Simulation summary

Compound  Symmetry  Case  Theory  Remark  Result
α-quartz SiO2  P3221  Ga on Si's site next to N on O's site, charge 0, C1 symmetry  r2SCAN  -  bond length N-Si (at the defect) 1.770 Å; net spin moment 2 μB
β-Si3N4 (0001) facet functionalized with NH2 at 6.0/nm² and NH at 6.0/nm²  -  surface N atom (bonded to Si, and to Mo of the adsorbate; accepting an H bond from N; 0.1 Å below the adsorbate-free surface's top heavy atom) beside the adsorbed product of the step N-H* + MoF6 → N-MoF5* + HF, at a coverage of 0.67/nm²  r²SCAN+rVV10  the product may have lower forms  bond length N-Si 1.71 Å; bond length N-Mo (to the adsorbate) 1.77 Å; hydrogen-bond length from H to its acceptor (accepted from N) 1.80 Å